{"formula": "single Ir adatom on monolayer WS2", "xc": "rev-vdW-DF2", "remark": "the same calculation in r2SCAN+rVV10 missed its lab check on metal adatoms", "adatom binding energy relative to the free atom (negative = bound) [eV]": -3.090}
{"formula": "4H-carborundum", "sg": "P63mc", "case": "interstitial platinum atom (Pt_i), 4H polytype, charge +1, spin 1/2, about C1 symmetry, nucleus: Si with 4 C at 1.85 to 1.93 Å and 1 Pt at 2.53 Å, 1.87 Å from the atom with the most spin", "xc": "PBEsol on HSE06 geometries", "remark": "the isotropic part lacks core polarization", "isotropic HFCC of ²⁹Si [MHz]": 9.46, "²⁹Si anisotropic HFCC A_aniso (A∥ = A_iso + 2A_aniso) [MHz]": 0.60}